Formula  Space group  Case  Theory  Remark  Result
tetragonal perovskite barium titanium oxide  -  substitutional Au impurity at the Ti site  r2SCAN meta-GGA  the perfect host is probably unstable at 0 K  QTAIM charge of the Au atom with the defect in the +1 charge state 1.68 e; QTAIM charge of the Au atom with the defect in the -1 charge state 1.23 e; QTAIM charge of the Au atom with the defect in the -2 charge state 0.95 e; QTAIM charge of the Au atom with the defect in the -3 charge state 0.60 e
CaF2 (calcium fluoride)  No. 225  substitutional Au impurity at the Ca site  r2SCAN meta-GGA  -  QTAIM charge of the Au atom with the defect in the +3 charge state 2.17 e; QTAIM charge of the Au atom with the defect in the 0 charge state 1.23 e; QTAIM charge of the Au atom with the defect in the -1 charge state 0.69 e; QTAIM charge of the Au atom with the defect in the -3 charge state -0.68 e
3R-molybdenum(IV) sulfide  No. 160  Au interstitial defect  r2SCAN+rVV10  -  QTAIM charge of the Au atom with the defect in the +1 charge state 0.25 e; QTAIM charge of the Au atom with the defect in the 0 charge state 0.31 e